Crystal  Case  Functional  Remark  Quadrupole interaction constant eQV_zz/h for zirconium-91 [MHz]  Asymmetry parameter of the electric-field-gradient (EFG) tensor  net spin within the atom's Voronoi cell [electrons]  s-projected spin magnetization within the atom's PAW sphere [electrons]  p-projected spin magnetization within the atom's PAW sphere [electrons]  d-orbital spin population in the atom's PAW sphere [electrons]
monoclinic zirconia  interstitial carbon atom (C(i)), charge +1, spin 1/2, about C1 symmetry, nucleus: Zr with 7 O at 2.04 to 2.26 Å, 3.02 Å from the atom with the most spin  HSE06  this charge is never the stable one  -15.9  0.62  0.017  0.005  0.001  0.012